Computed values

La18Co28In3 (I4/mmm) by r2SCAN → states at the Fermi level 0.61 per eV per atom
ScMoFe$_{4}$ intermetallic (F$\bar{4}$3m, no. 216) by r2SCAN → unscreened plasma energy of free electrons 3.10 eV, lowest plasmon 9.69 eV, plasmonic quality −ε1/ε2 at 633 nm 0.18, sunlight absorbed by an opaque piece 39 %, daylight through a 10 nm film 16 %, mean interband ε2 from 800 to 2500 nm 36